Calculated properties

formula  space group  system  theory  remark  result
Zr2InAl  Pmmm  -  r2SCAN meta-GGA  -  electronic density of states near the Fermi level (within about 0.2 eV) 0.658 states/eV per atom; average Fermi velocity 4.387 10⁵ m/s
Ni3CuAl2  P4/mmm  (110) surface, 8.2 Å film  WC  -  electronic density of states near the Fermi level (within about 0.2 eV) 0.513 states/eV per atom
NbTi₂Sn₂S₁₀  No. 12  atomically thin sheet, 1 layer  rVV10  -  electronic density of states near the Fermi level (within about 0.2 eV) 0.185 states/eV per atom
Co₃Si₂(10-10)  No. 164  9.7 Å film  r2SCAN meta-GGA  -  electronic density of states near the Fermi level (within about 0.2 eV) 0.620 states/eV per atom
Nb₅Ga₃  -  slab cut parallel to the (101) plane, about 11 Å thick, with Hf for the outermost Nb  HSE06 hybrid DFT  -  electronic density of states near the Fermi level (within about 0.2 eV) 0.594 states/eV per atom
TiV  No. 129  -  HSE06 hybrid DFT  -  electronic density of states near the Fermi level (within about 0.2 eV) 1.088 states/eV per atom; average Fermi velocity 3.478 10⁵ m/s
CaNiGa₂(110)  No. 63  11.2 Å film  r2SCAN+SOC  -  electronic density of states near the Fermi level (within about 0.2 eV) 0.474 states/eV per atom
PdNiP  No. 129  -  mBEEF  -  electronic density of states near the Fermi level (within about 0.2 eV) 0.641 states/eV per atom
AuIn  -  (001) film, about 13 Å thick, with Ag for the outermost In  HISS+SOC  -  electronic density of states near the Fermi level (within about 0.2 eV) 0.251 states/eV per atom
Mg₂Pd₃Sn(10-10)  No. 164  7.8 Å film  r2SCAN meta-GGA  -  electronic density of states near the Fermi level (within about 0.2 eV) 0.401 states/eV per atom
VMo(110)  No. 227  10.8 Å film  HSE06 hybrid DFT  -  electronic density of states near the Fermi level (within about 0.2 eV) 0.739 states/eV per atom
Fe5Pt3PdNi  P4mm  -  r2SCAN meta-GGA  -  electronic density of states near the Fermi level (within about 0.2 eV) 0.666 states/eV per atom; spin polarization near the Fermi level -59.28 %; largest on-site spin moment 3.267 μB
FeNi₅(110)  No. 123  6.9 Å film  DFT-LDA  -  electronic density of states near the Fermi level (within about 0.2 eV) 1.448 states/eV per atom; spin polarization near the Fermi level -78.63 %; largest on-site spin moment 3.004 μB
Y₂SnC  No. 194  -  DFT (PBEsol)  -  electronic density of states near the Fermi level (within about 0.2 eV) 0.399 states/eV per atom
Ca₂MgCu₄(101)  No. 140  15.0 Å film  r2SCAN meta-GGA  -  electronic density of states near the Fermi level (within about 0.2 eV) 0.438 states/eV per atom
IrPt₄Ni₅(101)  No. 123  10.6 Å film  r2SCAN meta-GGA  -  electronic density of states near the Fermi level (within about 0.2 eV) 0.948 states/eV per atom; spin polarization near the Fermi level -30.64 %; largest on-site spin moment 1.140 μB
TiMo₃(110)  No. 225  4.4 Å film  DFT-LDA  doubtful  electronic density of states near the Fermi level (within about 0.2 eV) 1.120 states/eV per atom
MgScCu₂  -  slab cut parallel to the (10-10) plane, about 11 Å thick (on the ordered crystal's own axes)  SCAN+rVV10  -  electronic density of states near the Fermi level (within about 0.2 eV) 0.665 states/eV per atom
CoPtSe₄  No. 10  atomically thin sheet, 2 layers  r2SCAN+rVV10  -  electronic density of states near the Fermi level (within about 0.2 eV) 0.559 states/eV per atom
La6Co2N  C2/m  (010) surface, 7.7 Å film  WC  -  electronic density of states near the Fermi level (within about 0.2 eV) 1.102 states/eV per atom
Ir₆Al₂B  -  slab cut parallel to the (111) plane, about 9 Å thick (on the ordered crystal's own axes), with Cd for the outermost Al  DFT (PBEsol)  -  electronic density of states near the Fermi level (within about 0.2 eV) 0.811 states/eV per atom
Mn₃Sn₂(10-11)  No. 166  8.9 Å film  DFT (PBEsol)  not the ground state; doubtful  electronic density of states near the Fermi level (within about 0.2 eV) 0.962 states/eV per atom
Rh2AgSn4  R-3m  -  TM  -  electronic density of states near the Fermi level (within about 0.2 eV) 0.421 states/eV per atom
Zr₄C₂TeSe(11-20)  No. 187  5.2 Å film  r2SCAN meta-GGA  -  electronic density of states near the Fermi level (within about 0.2 eV) 0.461 states/eV per atom
ScZr₄N₅  No. 87  -  TASK  -  electronic density of states near the Fermi level (within about 0.2 eV) 0.256 states/eV per atom
SrCu₂Si₂  No. 139  -  SOGGA  -  electronic density of states near the Fermi level (within about 0.2 eV) 0.321 states/eV per atom
niobium hemicarbide(11-20)  No. 164  7.8 Å film  DFT-LDA  -  electronic density of states near the Fermi level (within about 0.2 eV) 0.621 states/eV per atom
ScHfAg(110)  No. 62  8.5 Å film  HSE06 hybrid DFT  -  electronic density of states near the Fermi level (within about 0.2 eV) 0.566 states/eV per atom
Ti₃VC₂N₂  No. 8  -  r2SCAN meta-GGA  -  electronic density of states near the Fermi level (within about 0.2 eV) 0.416 states/eV per atom
Pd₃S₂(10-11)  No. 155  8.7 Å film  optB88-vdW  -  electronic density of states near the Fermi level (within about 0.2 eV) 0.457 states/eV per atom
Rb₂TcCl₂Br₄(101)  No. 139  17.5 Å film  DFT (PBEsol)  -  electronic density of states near the Fermi level (within about 0.2 eV) 1.317 states/eV per atom
MnPt₄Ni₅(110)  No. 83  8.4 Å film  HSE06 hybrid DFT  -  electronic density of states near the Fermi level (within about 0.2 eV) 0.279 states/eV per atom